DFT results

a Σ11(113) grain boundary in Cu with C in hole 1, in a 2-fold cell was studied in r2SCAN, where its average segregation energy per defect equals -0.862 eV, its grain-boundary energy γGB equals -0.295 J m-2, its excess volume ΔV/A equals 0.309 Å and its area-specific resistance equals 0.536 fΩ m².

a (202̄1) grain boundary in ruthenium with carbon occupying interstitial position 2 was studied in r2SCAN, where its average segregation energy per defect equals -1.16 eV and its excess volume ΔV/A equals 0.278 Å.

Within r2SCAN (our DFT code, on a learned potential's structure, coarse mesh), a Σ3(111) grain boundary in Mo with its tight atom taken out is found to have an average segregation energy per defect of -3.28 eV and a grain-boundary energy γGB of 2.11 J m-2.

the Ru(101̄1) GB with S_Ru at the expanded site was studied in LDA (VASP, on a learned potential's structure, mesh ang: 32), where its average segregation energy per defect equals -0.46 eV and its grain-boundary energy γGB equals 0.0800 J m-2.

Within LDA (VASP, on a learned potential's structure, mesh ang: 32), a Σ3(111) boundary in molybdenum containing an interstitial carbon impurity at site 1 is found to have an average segregation energy per defect of -2.21 eV.